{"compound": "LaFeRuGe2", "space_group": "I-4m2", "system": "neutral ruthenium vacancy defect (v_Ru), 25-atom cell, from the pure elements", "method": "DFT-HSE06", "remark": "doubtful: it includes the strain energy of another functional's geometry", "E_form [eV]": -3.93}
{"compound": "Zr2S3", "space_group": "P-31c", "system": "neutral xenon interstitial (Xe_i), 40-atom cell, S-rich", "method": "optPBE-vdW", "remark": "doubtful: it includes the strain energy of another functional's geometry", "E_form [eV]": 5.69}
{"compound": "Mg2STe", "space_group": "I-42d", "system": "neutral S interstitial, 32-atom cell, from the pure elements", "method": "PET-MAD-S 1.6+D3(BJ) (machine-learned potential)", "E_form [eV]": 0.71}
{"compound": "MgNi6Ga8", "space_group": "R-3", "system": "neutral Ni-on-Ga antisite (11-fold site), 30-atom cell, from the pure elements", "method": "DFT-HSE06", "remark": "doubtful: it includes the strain energy of another functional's geometry", "E_form [eV]": 1.53}
{"compound": "Mn3Pd4Zn", "space_group": "I4/mmm", "system": "neutral palladium vacancy defect (v_Pd), 32-atom cell, from the pure elements", "method": "PET-OMat-S (machine-learned potential)", "E_form [eV]": 1.86}
{"compound": "SnTiNb2S8", "system": "neutral niobium vacancy defect (v_Nb) (site 1 of 2) in a sheet, 36-atom cell, from the pure elements", "method": "DFT-r2SCAN", "E_form [eV]": 3.86}
{"compound": "LaZn4", "space_group": "Cmcm", "system": "neutral zinc vacancy defect (v_Zn) (site 3 of 3), 30-atom cell, Zn-rich", "method": "DFT-HSE06", "remark": "doubtful: it includes the strain energy of another functional's geometry", "E_form [eV]": 1.24}
{"compound": "Mg2MnGaN4", "space_group": "Pmn21", "system": "neutral Ga-on-Mn antisite, 32-atom cell, from the pure elements", "method": "DFT-HSE06", "remark": "doubtful: it includes the strain energy of another functional's geometry", "E_form [eV]": 1.38}
{"compound": "Ti3Ta2Ge3", "space_group": "P63/mcm", "system": "neutral Ge vacancy, 32-atom cell, from the pure elements", "method": "DFT-PBEsol", "E_form [eV]": 3.84}
{"compound": "La8Ru3Pt2", "space_group": "P-1", "system": "neutral ruthenium vacancy defect (v_Ru) (7-fold site), 26-atom cell, from the pure elements", "method": "r²SCAN+SOC", "remark": "doubtful: it includes the strain energy of another functional's geometry", "E_form [eV]": 0.72}
{"compound": "TiPt4S10", "space_group": "P-3m1", "system": "neutral Pt vacancy (site 2 of 2), 45-atom cell, from the pure elements", "method": "PET-OMat-S+D3(BJ) (machine-learned potential)", "E_form [eV]": 4.19}
{"compound": "La8As3P3N", "space_group": "R-3m", "system": "neutral lanthanum vacancy defect (v_La) (6-fold site), 30-atom cell, from the pure elements", "method": "PET-OMat-S (machine-learned potential)", "E_form [eV]": 5.21}
{"compound": "Ca2Ir4ZnP3", "space_group": "P-4m2", "system": "neutral iridium vacancy defect (v_Ir) (site 3 of 3), 30-atom cell, from the pure elements", "method": "PET-OMat-S (machine-learned potential)", "E_form [eV]": 0.09}
{"compound": "Sr2Pt3Ga4Sn", "space_group": "P-4m2", "system": "neutral gallium vacancy defect (v_Ga) (site 1 of 3), 30-atom cell, from the pure elements", "method": "DFT-PBEsol", "E_form [eV]": 1.93}
{"compound": "HgZnSe2", "space_group": "P3m1", "system": "neutral selenium vacancy defect (v_Se) (site 6 of 8), 48-atom cell, from the pure elements", "method": "SOGGA", "remark": "doubtful: it includes the strain energy of another functional's geometry", "E_form [eV]": 2.26}
{"compound": "Mg2RhAu4", "space_group": "I4/mmm", "system": "neutral rhodium-on-gold antisite defect (Rh_Au), 28-atom cell, from the pure elements", "method": "SCAN+rVV10", "remark": "doubtful: it includes the strain energy of another functional's geometry", "E_form [eV]": 1.13}